Relaxed structures from a DFT study of W on Si's site at the Lomer edge dislocation in Si (Fd-3m)

They can include metastable forms and reference structures, such as a clean host or a free molecule. Learned potentials proposed many of the starting structures, and made any amorphous part.

The defect in the dipole's cell (Si559W, charge +1, net moment 1 μB), relaxed in r2SCAN:
560
Lattice="19.118 -19.3038 -1.9265 19.1181 19.3038 1.9234 0 0 15.3992" pbc="T T T"
Si 19.196 -17.246 -0.002
Si 21.213 -15.864 -0.002
Si 17.386 -15.839 -0.002
Si 15.888 -11.677 -0.003
Si 19.624 -11.737 -0.003
Si 23.466 -11.731 -0.003
Si 12.111 -11.568 -0.009
Si 25.448 -10.368 -0.002
Si 14.037 -10.3 -0.006
Si 17.78 -10.314 -0.003
Si 21.549 -10.343 -0.003
Si 8.273 -6.475 -0.002
Si 12.107 -6.484 -0.003
Si 15.826 -6.308 -0.002
Si 19.536 -6.184 -0.001
Si 23.403 -6.162 -0.003
Si 27.36 -6.037 -0.001
Si 31.285 -6.041 -0.001
Si 10.194 -5.24 -0.002
Si 6.493 -5.022 -0.001
Si 13.893 -5.031 -0.002
Si 17.581 -4.812 -0.002
Si 21.406 -4.796 -0.002
Si 25.299 -4.74 0
Si 33.341 -4.738 -0.001
Si 29.326 -4.582 0.002
Si 9.007 -1.242 -0.001
Si 11.391 -1.244 -0.001
Si 5.411 -0.764 0
Si 14.988 -0.764 -0.003
Si 1.539 -0.706 -0.001
Si 18.87 -0.693 -0.013
Si 35.901 -0.663 -0.003
Si 26.758 -0.604 0.029
Si 31.959 -0.544 -0.003
Si 18.85 -18.59 1.923
Si 17.577 -14.482 1.923
Si 21.393 -14.493 1.923
Si 19.529 -13.103 1.923
Si 23.394 -13.133 1.923
Si 15.826 -12.986 1.925
Si 10.171 -9.047 1.907
Si 14.043 -9.014 1.92
Si 17.782 -8.978 1.923
Si 21.551 -8.951 1.922
Si 25.45 -8.932 1.923
Si 29.315 -8.928 1.923
Si 8.263 -7.75 1.923
Si 12.106 -7.771 1.915
Si 15.888 -7.624 1.922
Si 19.629 -7.554 1.922
Si 23.471 -7.565 1.922
Si 27.378 -7.484 1.924
Si 10.198 -3.994 1.923
Si 6.587 -3.722 1.924
Si 13.806 -3.729 1.924
Si 17.402 -3.447 1.917
Si 21.252 -3.383 1.894
Si 25.189 -3.333 1.919
Si 33.469 -3.339 1.923
Si 29.345 -3.131 1.934
Si 8.51 -2.478 1.923
Si 11.887 -2.478 1.924
Si 4.99 -2.098 1.925
Si 15.405 -2.101 1.923
Si 19.215 -2.034 1.916
Si 23.11 -1.955 1.9
Si 35.572 -2.017 1.922
Si 31.577 -1.893 1.925
Si 7.938 1.896 1.924
Si 12.451 1.895 1.924
Si 3.936 2.024 1.925
Si 16.453 2.023 1.925
Si 20.313 2.071 1.932
Si 24.095 2.085 1.945
Si 34.517 2.102 1.921
Si 27.618 2.467 1.918
Si 30.998 2.481 1.923
Si 10.193 3.111 1.924
Si 6.042 3.345 1.924
Si 14.345 3.344 1.924
Si 18.289 3.444 1.925
Si 22.119 3.475 1.918
Si 25.693 3.709 1.906
Si 32.921 3.727 1.922
Si 29.302 3.988 1.918
Si 8.257 7.484 1.924
Si 12.13 7.483 1.925
Si 16.036 7.574 1.926
Si 19.865 7.59 1.94
Si 23.616 7.628 1.924
Si 27.336 7.682 1.879
Si 10.194 8.926 1.924
Si 14.056 8.935 1.925
Si 17.943 8.974 1.931
Si 21.724 8.988 1.922
Si 25.458 9.008 1.92
Si 29.274 8.965 1.899
Si 23.683 12.995 1.922
Si 16.114 13.141 1.925
Si 19.978 13.112 1.924
Si 18.114 14.501 1.924
Si 21.93 14.49 1.924
Si 27.112 -1.93 1.953
Si 19.198 -17.246 3.848
Si 21.215 -15.864 3.848
Si 17.389 -15.838 3.848
Si 19.627 -11.734 3.849
Si 23.467 -11.729 3.848
Si 12.122 -11.56 3.849
Si 25.448 -10.367 3.848
Si 14.046 -10.293 3.849
Si 21.55 -10.339 3.848
Si 8.277 -6.476 3.848
Si 12.101 -6.498 3.847
Si 15.828 -6.307 3.846
Si 19.545 -6.168 3.835
Si 23.401 -6.159 3.845
Si 27.357 -6.034 3.846
Si 10.196 -5.24 3.848
Si 6.495 -5.025 3.849
Si 13.888 -5.04 3.847
Si 17.582 -4.806 3.844
Si 21.417 -4.773 3.831
Si 25.293 -4.736 3.846
Si 33.339 -4.735 3.848
Si 9.005 -1.244 3.849
Si 11.387 -1.246 3.849
Si 5.412 -0.764 3.85
Si 14.977 -0.767 3.848
Si 1.541 -0.707 3.849
Si 18.853 -0.702 3.848
Si 35.905 -0.663 3.847
Si 31.965 -0.541 3.849
Si 7.547 0.545 3.849
Si 12.843 0.544 3.849
Si 3.605 0.67 3.849
Si 16.785 0.668 3.849
Si 34.098 0.77 3.847
Si 28.127 1.246 3.847
Si 30.507 1.247 3.848
Si 10.194 4.572 3.849
Si 6.168 4.743 3.849
Si 14.219 4.741 3.849
Si 21.927 4.825 3.849
Si 25.598 5.012 3.841
Si 33.016 5.028 3.847
Si 29.307 5.234 3.844
Si 8.231 6.036 3.849
Si 12.155 6.035 3.849
Si 16.108 6.17 3.849
Si 19.972 6.203 3.849
Si 23.682 6.313 3.847
Si 27.381 6.46 3.838
Si 31.227 6.47 3.845
Si 21.726 10.323 3.848
Si 25.459 10.292 3.846
Si 19.881 11.745 3.849
Si 23.616 11.681 3.846
Si 22.121 15.846 3.848
Si 18.295 15.872 3.849
Si 20.311 17.254 3.848
Si 15.896 -11.672 3.851
Si 17.787 -10.307 3.852
Si 31.286 -6.043 3.851
Si 29.327 -4.585 3.854
Si 22.729 -0.656 3.855
Si 26.684 -0.551 3.852
Si 20.662 0.717 3.85
Si 24.544 0.758 3.864
Si 18.111 4.813 3.85
Si 14.061 10.369 3.85
Si 17.952 10.359 3.855
Si 16.035 11.742 3.852
Si 12.135 11.817 3.851
Si 18.85 -18.59 5.773
Si 17.577 -14.482 5.773
Si 21.393 -14.493 5.773
Si 19.529 -13.103 5.773
Si 23.394 -13.133 5.772
Si 15.825 -12.988 5.774
Si 10.173 -9.045 5.79
Si 14.047 -9.011 5.777
Si 17.794 -8.961 5.775
Si 21.552 -8.945 5.773
Si 25.449 -8.93 5.773
Si 29.314 -8.926 5.772
Si 12.109 -7.769 5.781
Si 8.264 -7.749 5.775
Si 15.893 -7.617 5.775
Si 23.471 -7.56 5.773
Si 19.643 -7.529 5.774
Si 27.376 -7.481 5.773
Si 10.195 -3.995 5.774
Si 6.586 -3.722 5.774
Si 13.801 -3.732 5.771
Si 17.391 -3.454 5.772
Si 21.22 -3.428 5.773
Si 25.173 -3.342 5.772
Si 33.468 -3.339 5.772
Si 29.327 -3.116 5.772
Si 8.508 -2.478 5.773
Si 11.884 -2.48 5.774
Si 4.989 -2.098 5.774
Si 15.398 -2.104 5.772
Si 19.201 -2.047 5.773
Si 23.067 -2.028 5.773
Si 35.572 -2.017 5.772
Si 27.072 -1.902 5.772
Si 31.574 -1.893 5.772
Si 7.939 1.896 5.774
Si 12.449 1.894 5.774
Si 3.938 2.023 5.774
Si 16.45 2.022 5.773
Si 20.308 2.063 5.773
Si 24.106 2.108 5.771
Si 34.521 2.103 5.772
Si 27.623 2.476 5.772
Si 31.002 2.482 5.772
Si 10.193 3.111 5.774
Si 6.043 3.344 5.774
Si 14.343 3.342 5.774
Si 18.289 3.44 5.773
Si 22.118 3.466 5.773
Si 25.703 3.721 5.772
Si 32.924 3.727 5.772
Si 29.31 3.992 5.772
Si 8.257 7.484 5.774
Si 12.131 7.483 5.774
Si 16.038 7.571 5.774
Si 19.878 7.569 5.773
Si 23.614 7.625 5.773
Si 27.368 7.731 5.772
Si 10.194 8.926 5.774
Si 14.058 8.933 5.774
Si 17.953 8.962 5.774
Si 21.724 8.987 5.773
Si 25.457 9.01 5.773
Si 29.301 8.997 5.772
Si 23.685 12.993 5.772
Si 16.112 13.144 5.774
Si 19.98 13.112 5.773
Si 18.115 14.501 5.773
Si 21.932 14.489 5.773
Si 19.196 -17.247 7.698
Si 21.213 -15.864 7.698
Si 17.386 -15.84 7.698
Si 15.89 -11.673 7.698
Si 19.624 -11.735 7.698
Si 23.466 -11.73 7.697
Si 12.111 -11.567 7.706
Si 25.447 -10.367 7.697
Si 14.037 -10.298 7.701
Si 17.783 -10.308 7.696
Si 21.549 -10.34 7.697
Si 8.274 -6.474 7.701
Si 12.11 -6.483 7.701
Si 15.831 -6.303 7.701
Si 19.547 -6.166 7.712
Si 23.402 -6.158 7.7
Si 27.357 -6.034 7.699
Si 31.286 -6.043 7.693
Si 10.195 -5.239 7.7
Si 6.493 -5.022 7.699
Si 13.895 -5.029 7.7
Si 17.585 -4.804 7.703
Si 21.42 -4.77 7.716
Si 25.293 -4.735 7.699
Si 33.341 -4.738 7.696
Si 29.328 -4.585 7.69
Si 9.005 -1.244 7.698
Si 11.387 -1.246 7.699
Si 5.412 -0.764 7.699
Si 14.976 -0.768 7.697
Si 1.541 -0.707 7.699
Si 18.853 -0.703 7.699
Si 22.729 -0.656 7.692
Si 35.905 -0.664 7.696
Si 26.684 -0.552 7.692
Si 31.965 -0.542 7.696
Si 7.547 0.545 7.699
Si 12.843 0.544 7.699
Si 3.605 0.67 7.699
Si 16.785 0.668 7.697
Si 20.662 0.717 7.696
Si 24.544 0.758 7.678
Si 34.098 0.77 7.696
Si 28.127 1.245 7.696
Si 30.507 1.247 7.697
Si 10.194 4.572 7.699
Si 6.168 4.742 7.699
Si 14.219 4.741 7.699
Si 18.111 4.812 7.697
Si 21.927 4.825 7.696
Si 25.598 5.012 7.704
Si 33.015 5.027 7.698
Si 29.307 5.233 7.7
Si 8.231 6.036 7.699
Si 12.155 6.035 7.699
Si 16.108 6.17 7.699
Si 19.972 6.202 7.698
Si 23.682 6.313 7.699
Si 27.381 6.46 7.706
Si 31.227 6.47 7.699
Si 21.727 10.323 7.698
Si 25.46 10.292 7.699
Si 14.062 10.366 7.698
Si 17.952 10.359 7.693
Si 16.035 11.742 7.696
Si 19.881 11.745 7.698
Si 23.617 11.681 7.698
Si 12.138 11.813 7.699
Si 22.12 15.845 7.698
Si 18.295 15.871 7.698
Si 20.311 17.253 7.698
Si 18.846 -18.591 9.623
Si 17.569 -14.483 9.623
Si 21.389 -14.493 9.622
Si 19.524 -13.104 9.622
Si 23.391 -13.133 9.622
Si 15.816 -12.988 9.622
Si 10.179 -9.032 9.628
Si 14.045 -9.01 9.624
Si 17.783 -8.977 9.623
Si 21.551 -8.95 9.623
Si 25.45 -8.932 9.622
Si 29.315 -8.928 9.622
Si 8.259 -7.75 9.625
Si 12.113 -7.761 9.625
Si 15.891 -7.621 9.624
Si 19.63 -7.554 9.624
Si 23.471 -7.565 9.623
Si 27.379 -7.484 9.621
Si 10.198 -3.992 9.624
Si 6.586 -3.72 9.624
Si 13.808 -3.724 9.625
Si 17.403 -3.446 9.629
Si 25.19 -3.332 9.626
Si 33.47 -3.341 9.621
Si 29.346 -3.131 9.611
Si 8.509 -2.476 9.624
Si 11.887 -2.477 9.624
Si 4.989 -2.097 9.624
Si 15.407 -2.097 9.624
Si 19.216 -2.032 9.631
Si 23.112 -1.951 9.649
Si 35.572 -2.017 9.621
Si 27.113 -1.93 9.59
Si 31.577 -1.894 9.619
Si 7.938 1.896 9.624
Si 12.452 1.894 9.624
Si 3.937 2.023 9.624
Si 16.453 2.023 9.622
Si 20.314 2.071 9.614
Si 24.096 2.084 9.598
Si 34.517 2.102 9.622
Si 27.618 2.466 9.625
Si 30.998 2.481 9.622
Si 10.193 3.111 9.624
Si 6.043 3.344 9.623
Si 14.345 3.344 9.624
Si 18.289 3.444 9.622
Si 22.12 3.475 9.628
Si 25.693 3.709 9.638
Si 32.92 3.726 9.623
Si 29.302 3.987 9.626
Si 8.256 7.484 9.624
Si 12.13 7.483 9.623
Si 16.036 7.574 9.622
Si 19.864 7.591 9.606
Si 23.616 7.627 9.621
Si 10.193 8.927 9.623
Si 14.056 8.934 9.624
Si 17.943 8.974 9.616
Si 21.724 8.988 9.624
Si 25.458 9.008 9.624
Si 29.274 8.966 9.644
Si 23.683 12.995 9.623
Si 16.114 13.141 9.622
Si 19.978 13.113 9.623
Si 18.114 14.501 9.623
Si 21.931 14.49 9.623
Si 21.253 -3.38 9.654
Si 27.336 7.682 9.664
Si 19.184 -17.245 11.548
Si 21.206 -15.864 11.547
Si 17.369 -15.84 11.547
Si 15.89 -11.676 11.548
Si 19.624 -11.737 11.547
Si 23.467 -11.731 11.547
Si 12.115 -11.561 11.548
Si 25.448 -10.368 11.547
Si 14.041 -10.296 11.548
Si 17.781 -10.314 11.548
Si 21.549 -10.343 11.547
Si 8.273 -6.473 11.549
Si 12.108 -6.482 11.548
Si 15.827 -6.308 11.548
Si 19.536 -6.183 11.546
Si 23.403 -6.161 11.548
Si 27.36 -6.037 11.546
Si 31.285 -6.041 11.546
Si 10.194 -5.239 11.549
Si 6.492 -5.022 11.549
Si 13.894 -5.029 11.548
Si 17.581 -4.811 11.548
Si 21.406 -4.795 11.548
Si 25.299 -4.739 11.545
Si 33.341 -4.738 11.546
Si 29.326 -4.582 11.543
Si 9.007 -1.241 11.548
Si 11.391 -1.243 11.549
Si 5.411 -0.764 11.549
Si 1.539 -0.707 11.55
Si 35.902 -0.664 11.547
Si 26.76 -0.606 11.515
Si 31.96 -0.545 11.547
Si 7.547 0.546 11.549
Si 12.851 0.546 11.549
Si 3.603 0.67 11.549
Si 24.728 0.788 11.515
Si 34.092 0.768 11.546
Si 30.507 1.249 11.549
Si 10.192 4.573 11.549
Si 6.166 4.742 11.548
Si 14.216 4.743 11.548
Si 18.105 4.823 11.541
Si 21.885 4.889 11.506
Si 33.003 5.028 11.547
Si 8.229 6.036 11.549
Si 12.153 6.036 11.549
Si 19.939 6.242 11.53
Si 23.688 6.308 11.545
Si 21.723 10.325 11.548
Si 14.06 10.37 11.547
Si 17.953 10.357 11.546
Si 16.036 11.741 11.548
Si 19.879 11.746 11.548
Si 23.614 11.683 11.548
Si 12.134 11.818 11.547
Si 22.12 15.846 11.548
Si 18.295 15.871 11.548
Si 20.311 17.254 11.548
Si 14.989 -0.763 11.55
Si 18.87 -0.692 11.56
Si 22.755 -0.575 11.626
Si 16.798 0.677 11.55
Si 20.674 0.756 11.556
Si 28.131 1.241 11.555
Si 25.512 4.87 11.646
Si 29.279 5.221 11.559
Si 16.101 6.175 11.55
Si 27.304 6.367 11.591
Si 31.205 6.46 11.554
Si 25.454 10.291 11.55
Si 18.846 -18.59 13.473
Si 17.569 -14.484 13.471
Si 21.389 -14.494 13.472
Si 19.524 -13.105 13.472
Si 23.392 -13.134 13.472
Si 15.815 -12.991 13.472
Si 10.179 -9.032 13.468
Si 14.045 -9.011 13.472
Si 17.785 -8.976 13.472
Si 21.552 -8.951 13.472
Si 25.451 -8.933 13.472
Si 29.315 -8.928 13.472
Si 8.259 -7.75 13.472
Si 12.113 -7.762 13.471
Si 15.891 -7.622 13.473
Si 19.632 -7.552 13.472
Si 23.473 -7.566 13.472
Si 27.379 -7.484 13.472
Si 10.196 -3.993 13.473
Si 6.587 -3.72 13.474
Si 13.805 -3.726 13.474
Si 17.393 -3.455 13.472
Si 21.217 -3.431 13.472
Si 25.191 -3.345 13.472
Si 33.469 -3.342 13.472
Si 29.339 -3.129 13.472
Si 8.51 -2.475 13.473
Si 11.886 -2.478 13.474
Si 4.989 -2.097 13.474
Si 15.404 -2.101 13.473
Si 19.205 -2.048 13.473
Si 23.076 -2.032 13.474
Si 35.571 -2.018 13.472
Si 27.099 -1.92 13.472
Si 31.575 -1.896 13.472
W 23.498 1.529 13.467
Si 7.938 1.896 13.474
Si 12.462 1.897 13.474
Si 3.932 2.024 13.474
Si 16.484 2.032 13.474
Si 20.398 2.122 13.474
Si 34.49 2.106 13.471
Si 27.485 2.439 13.472
Si 30.947 2.498 13.472
Si 10.196 3.112 13.474
Si 6.04 3.345 13.473
Si 14.358 3.349 13.474
Si 25.304 3.299 13.472
Si 18.316 3.473 13.473
Si 22.163 3.651 13.472
Si 32.886 3.728 13.47
Si 29.199 3.958 13.472
Si 8.256 7.484 13.473
Si 12.13 7.484 13.474
Si 16.034 7.577 13.474
Si 19.868 7.584 13.473
Si 23.606 7.62 13.472
Si 27.352 7.704 13.472
Si 10.193 8.927 13.474
Si 14.054 8.937 13.473
Si 17.946 8.972 13.473
Si 21.723 8.99 13.472
Si 25.452 9.002 13.472
Si 29.286 8.981 13.472
Si 23.682 12.996 13.472
Si 16.113 13.141 13.473
Si 19.978 13.113 13.473
Si 18.114 14.501 13.473
Si 21.93 14.49 13.473
Si 22.754 -0.578 15.326
Si 25.511 4.87 15.298
Si 7.547 0.546 15.399
Si 12.85 0.546 15.398
Si 3.603 0.67 15.399
Si 16.797 0.676 15.397
Si 20.673 0.754 15.39
Si 24.722 0.786 15.425
Si 34.091 0.768 15.397
Si 28.132 1.241 15.389
Si 30.508 1.25 15.395
Si 10.193 4.573 15.398
Si 6.166 4.742 15.398
Si 14.216 4.743 15.399
Si 18.106 4.823 15.406
Si 21.887 4.889 15.438
Si 33.002 5.026 15.395
Si 29.279 5.221 15.385
Si 8.229 6.036 15.398
Si 12.153 6.036 15.399
Si 16.101 6.175 15.397
Si 19.94 6.242 15.415
Si 23.688 6.31 15.4
Si 27.304 6.367 15.352
Si 31.205 6.459 15.388
Si 21.723 10.325 15.397
Si 25.454 10.291 15.394
Si 14.06 10.37 15.399
Si 17.953 10.357 15.4
Si 16.036 11.741 15.399
Si 19.879 11.746 15.398
Si 23.614 11.683 15.397
Si 12.135 11.818 15.399
Si 22.12 15.846 15.398
Si 18.294 15.871 15.399
Si 20.31 17.253 15.398
